At the LDA level, Ta at the Np position (TaNp) in neptunium disilicide (NpSi₂) (space group C2/c) (1 in 8) shows an electronic DOS in a window of about ±0.4 eV centered on the Fermi energy of 1.684 states/eV per atom, a spin polarization ratio near the Fermi energy of 9.44 %, a M_tot per cell of 3.728 μ_B and a maximum atom-resolved spin moment of 3.236 μ_B.

According to r2SCAN, neutral Si on the Ir site (SiIr) (site 1 of 3) in Ca₂TaIr₄Si₃ (space group P-4m2) (30-atom cell) has an electronic DOS in a window of about ±0.4 eV centered on the Fermi energy of 0.491 states/eV per atom.

According to PBEsol, S at the F position (SF) in FrRhF₆ (space group R-3) (1 in 18) (remark: doubtful: the cell isn't fully relaxed) has an electronic DOS in a window of about ±0.4 eV centered on the Fermi energy of 0.482 states/eV per atom, a spin polarization ratio near the Fermi energy of -67.19 %, a M_tot per cell of 1.28 μ_B and a maximum atom-resolved spin moment of 1.011 μ_B.

At the WC level, C at the N position (CN) in Zr₃SnN (space group Cmcm) (1 in 6) shows an electronic DOS in a window of about ±0.4 eV centered on the Fermi energy of 0.517 states/eV per atom.

According to r2SCAN, neutral Ir on the Rh site (IrRh) in La₂Ir₃RhSi₄ (space group P-4m2) (40-atom cell) has an electronic DOS in a window of about ±0.4 eV centered on the Fermi energy of 0.376 states/eV per atom.

At the HSE06 level, Ca₂ScPd₄Ge₃ (space group P-4m2) shows an electronic DOS in a window of about ±0.4 eV centered on the Fermi energy of 0.424 states/eV per atom.

At the r²SCAN+rVV10 level, a neutral Au-on-Ni antisite (5-fold site) in Ca2AuNi3Ge4 (space group P-4m2) (30-atom cell) shows an electronic DOS in a window of about ±0.4 eV centered on the Fermi energy of 0.460 states/eV per atom.

According to r2SCAN, Hf₃ZrTi₂N₆ (space group P1) has an electronic DOS in a window of about ±0.4 eV centered on the Fermi energy of 0.352 states/eV per atom.

At the HSE06 level, a neutral Si monovacancy (VSi) (next to 2 Ge, 1 Si and 1 Sn) in Sn₃Ge₄Si₅ (space group P1) (24-atom cell) shows an electronic DOS in a window of about ±0.4 eV centered on the Fermi energy of 0.156 states/eV per atom.

According to r2SCAN, Nb2V5Mo5 (space group C2/m) has an electronic DOS in a window of about ±0.4 eV centered on the Fermi energy of 0.889 states/eV per atom.

According to SOGGA11, NbMo₁₁Al₄ (space group I-42m) has an electronic DOS in a window of about ±0.4 eV centered on the Fermi energy of 0.435 states/eV per atom.

According to MGGAC, Pd at the Cu position (PdCu) in Cu₂Al₃ (space group P-3m1) (1 in 12) has an electronic DOS in a window of about ±0.4 eV centered on the Fermi energy of 0.231 states/eV per atom.

According to r²SCAN-L, Bi at the Ta position (BiTa) (site 3 of 4) in Ta₄MoSe₁₀ (space group Cm) (1 in 12) has an electronic DOS in a window of about ±0.4 eV centered on the Fermi energy of 0.497 states/eV per atom.

According to r2SCAN, a neutral Pt monovacancy (VPt) (site 2 of 5) in HfMn₃Pt₁₂ (space group P4/mmm) (32-atom cell) has an electronic DOS in a window of about ±0.4 eV centered on the Fermi energy of 0.670 states/eV per atom, a spin polarization ratio near the Fermi energy of 10.88 % and a maximum atom-resolved spin moment of 4.211 μ_B.

At the r2SCAN level, NbVMnSe₄ (space group P1) (remark: doubtful: the cells may differ in a second way, such as a distortion that only some of them made, so their differences needn't come from the stated change) shows an electronic DOS in a window of about ±0.4 eV centered on the Fermi energy of 0.352 states/eV per atom.

According to mBEEF, Hf at the Sc position (HfSc) in ScRuNiZn (space group F-43m) (1 in 8) has an electronic DOS in a window of about ±0.4 eV centered on the Fermi energy of 0.573 states/eV per atom.

According to HSEsol, vanadium at the Ti position (site 4 of 4) in ordered Hf₀.₁₂₅Ti₀.₈₇₅N (space group C2/m) (1 in 21) (remark: doubtful: the cells may differ in a second way, such as a distortion that only some of them made, so their differences needn't come from the stated change) has an electronic DOS in a window of about ±0.4 eV centered on the Fermi energy of 0.303 states/eV per atom.

At the r2SCAN level, Co₂PtNi (space group I4/mmm) shows an electronic DOS in a window of about ±0.4 eV centered on the Fermi energy of 0.806 states/eV per atom, a spin polarization ratio near the Fermi energy of -65.45 % and a maximum atom-resolved spin moment of 2.083 μ_B.

According to HSE06, a neutral Si vacancy (site 1 of 2) in RuCoNi2Si8 (space group I4/mmm) (24-atom cell) has an electronic DOS in a window of about ±0.4 eV centered on the Fermi energy of 0.251 states/eV per atom.

According to r2SCAN, a neutral O monovacancy (VO) in Ba₇Bi₃O₂ (space group I4/mmm) (24-atom cell) has an electronic DOS in a window of about ±0.4 eV centered on the Fermi energy of 0.645 states/eV per atom.

According to PBEsol, a neutral La monovacancy (VLa) (next to 6 Se) in La₃Se₂S (space group P-3m1) (24-atom cell) has an electronic DOS in a window of about ±0.4 eV centered on the Fermi energy of 0.482 states/eV per atom.

At the PBEsol level, Ca₃In₃Sn₂ (space group Cmcm) shows an electronic DOS in a window of about ±0.4 eV centered on the Fermi energy of 0.511 states/eV per atom, a G_VRH of 18.06 GPa, an E_VRH of 47.36 GPa, a Hill-averaged Poisson ratio of 0.311, a polycrystalline longitudinal sound velocity of 3.536 km s⁻¹ and an aggregate shear-wave velocity VS of 1.851 km s⁻¹.

At the PBEsol level, Cl at the O position (ClO) in Ag₅Pb₂O₆ (space group P-31m) (1 in 12) shows an electronic DOS in a window of about ±0.4 eV centered on the Fermi energy of 0.125 states/eV per atom.

At the r2SCAN level, YZr₅Ti₆Ir₆ (space group P-1) (close pair) shows an electronic DOS in a window of about ±0.4 eV centered on the Fermi energy of 0.736 states/eV per atom and an energy of the pair relative to the two isolated defects of -0.080 eV.

At the rVV10 level, Sn substituting for S in 2H-TaS2 (space group P63/mmc) (2.78% Sn) (remark: doubtful: the cells may differ in a second way, such as a distortion that only some of them made, so their differences needn't come from the stated change) shows an electronic DOS in a window of about ±0.4 eV centered on the Fermi energy of 0.551 states/eV per atom.

At the HSE06 level, Al at the Fe position (AlFe) in FeAuZn (space group P4/nmm) (1 in 8) shows an electronic DOS in a window of about ±0.4 eV centered on the Fermi energy of 0.297 states/eV per atom, a spin polarization ratio near the Fermi energy of -21.54 %, a M_tot per cell of 20.05 μ_B and a maximum atom-resolved spin moment of 3.133 μ_B.

At the r²SCAN-L level, ZrRh₆Ge₄ (space group P-6m2) shows an electronic DOS in a window of about ±0.4 eV centered on the Fermi energy of 0.483 states/eV per atom.

According to WC, Pb at the Mo position (PbMo) in TiMoC₂ (space group R-3m) (1 in 7) has an electronic DOS in a window of about ±0.4 eV centered on the Fermi energy of 0.340 states/eV per atom.

According to v2-sregTM, neutral C on the Si site (CSi) (site 2 of 6) in SnSi₆C (space group P3m1) (32-atom cell) (remark: doubtful: the k-mesh, or the interpolation on it, may be too coarse) has an electronic DOS in a window of about ±0.4 eV centered on the Fermi energy of 0.168 states/eV per atom.

At the HSE03 level, TiV3 (space group Fm-3m) shows an electronic DOS in a window of about ±0.4 eV centered on the Fermi energy of 1.464 states/eV per atom.

At the HSE06 level, Pt at the Ir position (PtIr) in Sc₃Ir₃Ge₂Si (space group P31m) (1 in 9) shows an electronic DOS in a window of about ±0.4 eV centered on the Fermi energy of 0.227 states/eV per atom.

At the PBEsol level, neutral Al on the Au site (AlAu) (12-fold site) in Au₇Al₃ (space group P6₃mc) (40-atom cell) shows an electronic DOS in a window of about ±0.4 eV centered on the Fermi energy of 0.288 states/eV per atom.